First-principles data

Task: estimate the BEEF-vdW on rev-vdW-DF2 geometries result for an ordered monolayer of the alcohol C8H18O (R-OH → RO* + H*, R = octyl, H* on a surface anion) on clean rutile TiO2(110) (remark: this kind of calculation missed its lab check; sensitive to the slab's thickness; at one density or more, protons moved, so the layer isn't quite the equation's product).
Answer: packing density with the lowest energy per molecule (out of 2.61, 3.49 and 5.23) 3.49 molecules/nm²

Task: estimate the r2SCAN+rVV10 on rev-vdW-DF2 geometries result for an ordered monolayer of the aminosilane C8H21NSi (O-H* + R-SiMe2(NMe2) → O-SiMe2R* + HNMe2, R = butyl) on Si(111), with one OH on each top Si atom (remark: this kind of calculation missed its lab check).
Answer: packing density with the lowest energy per molecule (out of 2.23, 2.61 and 3.13) 2.23 molecules/nm²